{"compound": "L12 Pt3Ti", "system": "+2% uniaxial deformation along [111], cell otherwise fixed", "method": "DFT-r2SCAN", "density of states within about 0.2 eV of the Fermi level [states/eV per atom]": 0.367, "mean Fermi velocity [10⁵ m/s]": 2.710, "energy relative to the unstrained cell [meV/atom]": 8.047, "uniaxial stress, positive in tension [GPa]": 8.310}
{"compound": "RuIr", "space_group": "Pm-3m, cubic", "method": "HSE12", "density of states within about 0.2 eV of the Fermi level [states/eV per atom]": 0.565, "spin polarisation near the Fermi level [%]": -34.87, "largest spin moment on one atom [μB]": 2.456}
{"compound": "CuGeAsSe", "space_group": "R3m, rhombohedral", "method": "r2SCAN-L", "density of states within about 0.2 eV of the Fermi level [states/eV per atom]": 0.150}
{"compound": "Al3AgTi2", "space_group": "Cmmm, orthorhombic", "system": "-1.5% biaxial strain parallel to (010)", "method": "TPSS", "density of states within about 0.2 eV of the Fermi level [states/eV per atom]": 0.485}